PBEsol gives phosphorus on a lattice site (P_Ge) in Ge (at the measured lattice, charge +1, Td symmetry, local vibrational mode: the only one, 3-fold degenerate) a vibrational wavenumber in the harmonic approximation using a cell with 64 sites and a single k point of 329 1/cm.